Calculated properties

Measurements on ZrO2 (P21/c) find a formation enthalpy of -1100 kJ/mol (monoclinic, 298 K). DFT (PBE) gives monoclinic ZrO₂ a ΔH_f of -3.44 eV atom⁻¹.

DFT (PBEsol) gives LaYSc2O6 in Cm a ΔH_f of -3.53 eV atom⁻¹.